DFT results

According to PET-MAD, by classical dynamics, Na2 O1 (Fm3̄m) (element: Na, temperature: 600, vacancies: 2) has a base-10 logarithm of the sodium tracer diffusivity D* (or its upper bound) at 600 K and 2% vacancies on the Na sublattice, by MD using a universal MLIP of -6.50 cm²/s, a log₁₀ Na-ion conductivity (or upper bound) at 600 K with 2% Na vacancies from MD with a universal interatomic potential of -1.20 S/cm and an activation energy of sodium self-diffusion with 2% vacancies on the sodium sublattice from molecular dynamics with a universal machine-learning interatomic potential of 0.28 eV.
According to PET-OMat, by classical dynamics, F2 Mn1 Na2 O4 S1 (C2/c) (element: Na, temperature: 600, vacancies: 2) (remark: perhaps an upper limit) has a base-10 logarithm of the sodium tracer diffusivity D* (or its upper bound) at 600 K and 2% vacancies on the Na sublattice, by MD using a universal MLIP of -6.08 cm²/s.
According to PET-MAD, by classical dynamics, Na3AlF6 (P21/c) (element: Na, temperature: 600, vacancies: 2) (remark: an upper limit) has a base-10 logarithm of the sodium tracer diffusivity D* (or its upper bound) at 600 K and 2% vacancies on the Na sublattice, by MD using a universal MLIP of -7.05 cm²/s and a log₁₀ Na-ion conductivity (or upper bound) at 600 K with 2% Na vacancies from MD with a universal interatomic potential of -2.07 S/cm.